Computed values

[r2SCAN] IrPtRh6 (P4/mmm): interband ε2 (0.5 eV) = 186, interband ε2 (0.75 eV) = 85, interband ε2 (1 eV) = 61, interband ε2 (1.25 eV) = 51, interband ε2 (1.5 eV) = 45, interband ε2 (2 eV) = 30
[r2SCAN] Ag2CaSn3 (Immm): interband ε2 (0.5 eV) = 128, interband ε2 (0.75 eV) = 67, interband ε2 (1 eV) = 49, interband ε2 (1.25 eV) = 36, interband ε2 (1.5 eV) = 30, interband ε2 (2 eV) = 17
[r2SCAN] CuPdSe (C2/m): interband ε2 (0.5 eV) = 75, interband ε2 (0.75 eV) = 44, interband ε2 (1 eV) = 21, interband ε2 (1.25 eV) = 13, interband ε2 (1.5 eV) = 15, interband ε2 (2 eV) = 13
[r2SCAN] AuHfNZr (Cmcm): interband ε2 (3 eV) = 11, interband ε2 (5 eV) = 8.8
[r2SCAN] Ni4RuZr (F-43m): interband ε2 (3 eV) = 18, interband ε2 (5 eV) = 9.0
[r2SCAN] InRhTi (P-62m): interband ε2 (0.5 eV) = 30, interband ε2 (0.75 eV) = 37, interband ε2 (1 eV) = 37, interband ε2 (1.25 eV) = 32, interband ε2 (1.5 eV) = 35, interband ε2 (2 eV) = 29
[r2SCAN] Ba2Rh2Sn (C2/c): interband ε2 (3 eV) = 13, interband ε2 (5 eV) = 4.2
[r2SCAN] Ca2Ga2Ni (C2/m): interband ε2 (0.5 eV) = 70, interband ε2 (0.75 eV) = 41, interband ε2 (1 eV) = 28, interband ε2 (1.25 eV) = 21, interband ε2 (1.5 eV) = 18, interband ε2 (2 eV) = 16